HSE06 run on zinc-blende Si₀.₅Ge₀.₅, Co interstitial (Coᵢ), an ordered alloy, charge +1, spin 1, about Td symmetry, nucleus: Ge with 4 Si at 2.40 to 2.44 Å and 1 Co at 2.81 Å, 2.81 Å from the atom with the most spin, mean of 6 alike (remark: the isotropic part lacks core polarization) finished: principal ⁷³Ge hyperfine value (smallest in size) = -3.98 MHz, principal ⁷³Ge hyperfine value (middle in size) = -4.46 MHz, principal ⁷³Ge hyperfine value (largest in size) = -4.70 MHz
HSE06 run on α-Ge, C–Bi defect pair (CGe–BiGe), at the measured lattice, charge 0, spin 1/2, about C3v symmetry, nucleus: Ge with 4 Ge at 2.45 Å, 8.37 Å from the atom with the most spin, mean of 3 alike (remark: the isotropic part lacks core polarization) finished: principal ⁷³Ge hyperfine value (smallest in size) = -10.4 MHz, principal ⁷³Ge hyperfine value (middle in size) = -10.6 MHz, principal ⁷³Ge hyperfine value (largest in size) = -12.4 MHz
HSE06 run on rutile GeO₂, H–As defect pair (Hᵢ–As_{Ge}), charge +1, spin 1/2, about C1 symmetry, nucleus: Ge with 6 O at 1.85 to 1.91 Å, 3.41 Å from the atom with the most spin (remark: this charge is never the stable one; the isotropic part lacks core polarization) finished: principal ⁷³Ge hyperfine value (smallest in size) = -15.0 MHz, principal ⁷³Ge hyperfine value (middle in size) = -15.0 MHz, principal ⁷³Ge hyperfine value (largest in size) = -16.1 MHz